## alpha-quartz silicon(IV) oxide, nearest-neighbor C_O–V_O pair, net spin moment: 2 μB for charge 0, 1 μB for charge -1
r2SCAN + one-dimensional multiphonon theory with HSE06 coupling results
remark: the spin is unsure; a lower electronic state was found; from an extrapolated curve; other routes probably dominate; such values missed their lab check badly, and real capture can be far faster
hole capture cross section by direct multiphonon emission at room temperature for the defect in charge state -1: 2.2e-22 cm²

## a-HfO2 terminated by OH at an areal density of 6.7 nm⁻², band of the Hf-O stretch of OH bonded to Hf (2 modes per cell), 1.2 nm² per periodic cell
r2SCAN+rVV10 results
remark: such values missed their lab check in r2SCAN+rVV10; one small patch, and a learned potential made the glass
ω_harm (lowest mode of the band): 548 1/cm
position of the band's highest-lying mode in the harmonic approximation: 573 1/cm
harmonic frequency (E ⊥ surface): 573 1/cm
harmonic wavenumber ν̃ probed by an in-plane electric field: 564 1/cm